Q: What does rev-vdW-DF2 give for the band of the antisymmetric Si-Cl stretch of Cl bonded to Si (mixed with the skeletal bend at Si bonded to three Cl and O; 2 modes per cell) at the reacting site after the step Hf-O-H* + SiCl4 → Hf-O-SiCl3* + HCl (earlier: HfCl4 binds at O-H and loses Cl as HCl, then H2O replaces the grafted group's Cl with OH, releasing HCl (three times)) on SiO₂(101) (α-cristobalite, 4.9 single silanols/nm²) (1.6 nm² cell) (remark: not checked against measurements; the product may have lower forms)?
A: The IR intensity per cell from the dynamic dipole normal to the surface is 110 km/mol.

Task: estimate the r²SCAN+rVV10 result for the band of the Ge-H stretch of GeH bonded to B, Ge and two Si (one mode per cell) at the reacting site after the step BH3(g) + H* → BH2* + H2(g) (at a surface Ge atom next to Ge) on H-covered Si(001)-2×1 (2.4 nm² cell) (remark: not checked against measurements; this method's intensities are noisy on Si and Ge, and weak ones by twofold or more; the product may have lower forms).
Answer: IR intensity per cell from the dynamic dipole normal to the surface 14 km/mol